Calculated properties

one-shot HSE06 on r2SCAN+rVV10 orbitals and geometries run on a free-standing (001) film of 5 cation layers cut from tetragonal (P42/nmc) Hf0.5Zr0.5O2, indexed on a 3.6 × 3.6 × 5.2 Å cell, Hf and Zr in alternate planes, bare (remark: not checked against measurements; it may have no barrier to the lower form; only metastable) finished: surface energy (mean of both faces) = 1.3 J/m2, energy relative to the bulk monoclinic (P21/c) phase = 538.5 meV per cation
HSE06 on r2SCAN+rVV10 geometries run on isolated slab with 4 metal-atom layers built from bulk ferroelectric Pca21 ZrO2 in the (110) orientation, polar axis c, bare (remark: not checked against measurements; it may have no barrier to the lower form; only metastable) finished: surface energy (mean of both faces) = 1.5 J/m2, energy relative to the bulk monoclinic (P21/c) phase = 905.4 meV per cation, magnitude of the difference between its faces' vacuum levels = 0.00 eV